First-principles data

When Ge on S's site in Zn4SeS3 [P-43m] (an ordered alloy) is calculated with DD-RSH-CAM, the Ge–Zn nearest-neighbour bond length for charge -1 is 2.39 Å, the displacement of Ge from the lattice site in charge state -1 is 0.02 Å, the Ge–Zn nearest-neighbour bond length for charge -2 is 2.34 Å and the displacement of Ge from the lattice site in charge state -2 is 0.02 Å.